PBEsol + Boltzmann transport with a constant mean free path gives cementite-type Pd₃Si (relaxed using the r2SCAN functional, c the shortest axis and b the longest) (remark: the same calculation in r2SCAN missed its lab check) an effective carrier density derived from the magnitude of the averaged Hall coefficient at 295 K of 3.93 ×10²² cm⁻³ and a μ_H(295 K) per nm of mean free path of 0.515 cm²/Vs.

LAK + Boltzmann transport with a constant mean free path predicts that LiCaSn (P6̄m2) (after r2SCAN structural relaxation) (remark: the same calculation in r2SCAN missed its lab check) has an effective carrier density derived from the magnitude of the averaged Hall coefficient at 295 K of 0.417 ×10²² cm⁻³ and a μ_H(295 K) per nm of mean free path of 4.30 cm²/Vs.

r2SCAN + Boltzmann transport with a constant mean free path predicts that Zr₂Au (I4/mmm) (after r2SCAN structural relaxation) (remark: this method missed its lab check; the lattice has imaginary phonons at 295 K in one or more functionals) has an effective carrier density derived from the magnitude of the averaged Hall coefficient at 295 K of 1.74 ×10²² cm⁻³ and a μ_H(295 K) per nm of mean free path of 1.79 cm²/Vs.

r2SCAN+SOC + Boltzmann transport with a constant mean free path gives B1 YP (after r2SCAN structural relaxation) (remark: the same calculation in r2SCAN missed its lab check) an effective carrier density derived from the magnitude of the averaged Hall coefficient at 295 K of 0.343 ×10²² cm⁻³ and a μ_H(295 K) per nm of mean free path of 1.75 cm²/Vs.

r2SCAN + Boltzmann transport with a constant mean free path predicts that MgAl2Si2 (P-3m1) (r2SCAN structure) (remark: this method missed its lab check; the bands' parts of the mean Hall coefficient nearly cancel, so unequal scattering could change even its sign) has an effective carrier density derived from the magnitude of the averaged Hall coefficient at 295 K of 0.457 ×10²² cm⁻³ and a μ_H(295 K) per nm of mean free path of 2.02 cm²/Vs.

PBEsol + Boltzmann transport with a constant mean free path gives LuPd₂Sn (Fm3̄m) (after r2SCAN structural relaxation) (remark: the same calculation in r2SCAN missed its lab check) an effective carrier density derived from the magnitude of the averaged Hall coefficient at 295 K of 1.82 ×10²² cm⁻³ and a μ_H(295 K) per nm of mean free path of 2.49 cm²/Vs.

r2SCAN+SOC + Boltzmann transport with a constant mean free path gives mitrofanovite Pt₃Te₄ (R3̄m) (after r2SCAN structural relaxation) (remark: the same calculation in r2SCAN missed its lab check; without dispersion, so weakly bound layers or chains may lie too far apart; so anisotropic that a polycrystal's value can lie far from the mean) an effective carrier density derived from the magnitude of the averaged Hall coefficient at 295 K of 1.47 ×10²² cm⁻³ and a μ_H(295 K) per nm of mean free path of 1.87 cm²/Vs.

r2SCAN + Boltzmann transport with a constant mean free path predicts that TlMo6S8 (R-3) (r2SCAN structure) (remark: this method missed its lab check) has an effective carrier density derived from the magnitude of the averaged Hall coefficient at 295 K of 1.06 ×10²² cm⁻³ and a μ_H(295 K) per nm of mean free path of 1.48 cm²/Vs.